DFT results

DFT (LDA) predicts that the (10-10) surface of Mg3PdAl3Ge2 in P-62m (11.7 Å film) (remark: doubtful: it includes the strain energy of another functional's geometry) has a surface energy γ of 1.0 J m-2.
GAM gives the (11-20) surface of KLuO2 in R-3m (10.1 Å film) (remark: doubtful: it includes the strain energy of another functional's geometry) a surface energy γ of 1.1 J m-2.
HISS predicts that BaAu$_{5}$ (10$\bar{1}$0) in P6/mmm, no. 191 (film thickness 8.0 Å) (remark: doubtful: it includes the strain energy of another functional's geometry) has a surface energy γ of 1.0 J m-2.
r2SCAN+D3(BJ)-ATM gives Lu$_{2}$ZrO$_{5}$ (110) in Cmcm, no. 63 (film thickness 7.6 Å) a surface energy γ of 1.1 J m-2.
LAK gives francium astatide (110) in Pm$\bar{3}$m, no. 221 (film thickness 16.5 Å) (remark: doubtful: it includes the strain energy of another functional's geometry) a surface energy γ of 0.2 J m-2.
HSEsol predicts that the (001) surface of CsAgCl2 in P4/nmm (9.7 Å film) (remark: doubtful: it includes the strain energy of another functional's geometry) has a surface energy γ of 0.1 J m-2.
DFT (r2SCAN) predicts that Sc$_{3}$GeS$_{2}$ (11$\bar{2}$0) in P$\bar{3}$m1, no. 164 (film thickness 7.4 Å) has a surface energy γ of 1.3 J m-2.
DFT (r2SCAN) gives BeHg$_{4}$Te$_{5}$ (010) in Cm, no. 8 (film thickness 8.9 Å) a surface energy γ of 0.1 J m-2.
DFT-PBEsol gives the (100) surface of TaMo3CN in Imm2 (8.5 Å film) a surface energy γ of 2.3 J m-2.
DFT (r2SCAN) predicts that Y$_{4}$CuIn (010) in P2$_{1}$/m, no. 11 (film thickness 3.5 Å) has a surface energy γ of 1.2 J m-2.
r2SCAN+rVV10 predicts that the (100) surface of CoNi3Al3 in Imm2 (6.6 Å film) (remark: doubtful: it includes the strain energy of another functional's geometry) has a surface energy γ of 2.3 J m-2.
BEEF-vdW gives CoNiZn$_{2}$ (110) in Fm$\bar{3}$m, no. 225 (film thickness 4.0 Å) (remark: doubtful: it includes the strain energy of another functional's geometry) a surface energy γ of 1.4 J m-2.
MACE-MPA-0 (machine-learned potential) gives the (11-20) surface of Na2ScO6I in R-3 (5.5 Å film) a surface energy γ of 1.0 J m-2.
r2SCAN+rVV10 predicts that the (100) surface of Fe2Ni5 in C2/c (10.9 Å film) (remark: doubtful: it includes the strain energy of another functional's geometry) has a surface energy γ of 2.9 J m-2.
r2SCAN-L gives Cd$_{5}$ZnS$_{2}$Se$_{4}$ (10$\bar{1}$0) in P31m, no. 157 (film thickness 18.9 Å) (remark: doubtful: it includes the strain energy of another functional's geometry) a surface energy γ of 0.4 J m-2.
MACE-MPA-0 (machine-learned potential) gives the (10-10) surface of Y3CoAl3Sn2 in P-62m (6.2 Å film) a surface energy γ of 1.0 J m-2.